First-principles data

| Crystal | Space group | Case | Theory | Remark | Result |
|---|---|---|---|---|---|
| RuCu3O6 | R-3 | Ir substituting for Ru (site 1 of 2), 1 in 4 | r²SCAN | doubtful: the average over energy may be far from the value at the Fermi level itself, and can even change the other way | N(E) within ~0.4 eV of EF 0.382 states/eV per atom |
| SiS2 | Pna21 | (110) surface, 13.9 Å film | optB88-vdW | - | CBM depth below vacuum 5.35 eV |
| Mg4CuGa | C2/c | (001) surface, 7.2 Å film | r²SCAN | - | γ_surf 0.94 J m-2 |
| IrNi2 | I4/mmm | (001) surface, 10.3 Å film | r²SCAN+rVV10 | - | N(E) within ~0.2 eV of EF 1.588 states/eV per atom |
| TlCrOsO6 | P312 | - | r²SCAN | - | maximum site-projected spin moment 2.290 Bohr magnetons |
| tetragonal Ba₂CoAgN | P4/mmm | boron dopant on a nitrogen site, 1 in 6 | HSE06 | - | substitutional energy 2.47 eV |
| (0 0 1)-oriented orthorhombic TeSe surface | P2₁2₁2₁ | 11.0 Å film | PBEsol | - | average distance from each atom to its closest neighbor 2.547 Å; z_max − z_min of the slab's atomic positions 11.04 Å; closest atom–atom distance 2.482 Å |
| tetragonal iridium | I4/mmm | substitutional niobium, 1 in 36 | r²SCAN | - | N(E) within ~0.4 eV of EF 0.879 states/eV per atom |
| rhombohedral NaCeSe₂ | R3̄m | - | PBEsol+SOC | - | maximum site-projected spin moment 0.885 Bohr magnetons; maximum on-site orbital magnetic moment (absolute value) 0.862 Bohr magnetons |
| TaPtTe5 | Cmcm | neutral Te-on-Pt antisite, 42-atom cell | SOGGA | doubtful | N(E) within ~0.4 eV of EF 0.343 states/eV per atom |
| rhombohedral Ta₅Ti₃C₈ | R3m | niobium dopant on a tantalum site (site 3 of 5), 6.67% Nb | HSEsol | - | N(E) within ~0.4 eV of EF 0.226 states/eV per atom |
| hexagonal Ni₂Cu₇ | P6̄2m | - | HISS | - | N(E) within ~0.4 eV of EF 0.275 states/eV per atom |